Task: estimate the GGA-PBEsol result for Ti6Co5Ir (space group #71) (under uniaxial strain of -1% in the [010] direction).
Answer: d_max from Ir to its first coordination shell 2.965 Å and strain averaged over the two transverse directions 0.357 %

Task: estimate the r²SCAN result for HgMg5Se4Te2 (space group #156).
Answer: computed electronic band gap 1.0 eV

Q: What does HSE06+D3(BJ) give for NbWMoSe6 (space group #8) ((010) in-plane biaxial strain of -2%)?
A: The computed electronic band gap is 0.0 eV.

Task: estimate the WC result for PdAu (space group Fd-3m) (remark: doubtful: the k-mesh, or the interpolation on it, may be too coarse).
Answer: DOS within ~0.4 eV of EF 0.859 states/eV per atom